compound & system & method & remark & Bader net atomic charge (NAC) of Al [e] & total Bader charge on the ligands [e] & outward shift of the Al atom [angstrom] & minimum Al-surface bond length [angstrom] & CN of Al to the surface (remaining bonds, excluding ligands) \\
\hline
α-AlF3, (11-20) surface & top Al atom (originally bonded to 5 F) carrying 2 NMe2 (the surface has 2 F fewer), surface unit cell of 1.39 nm² & r²SCAN+rVV10 & a state may be metastable & 2.60 & -1.54 & 0.04 & 1.87 & 3 \\